Simulation summary

crystal	system	theory	remark	C_Q (e²qQ/h) of ⁶⁷Zn [MHz]	electric field gradient asymmetry parameter
amorphous InGaZnO4 of low density (5.24 g/cm³)	Zn atom (bonded to 3 O at 1.83 to 1.93 Å), defect-free, quenched sample 6	r2SCAN	such values missed their lab check; a learned potential made the glass	53.2	0.42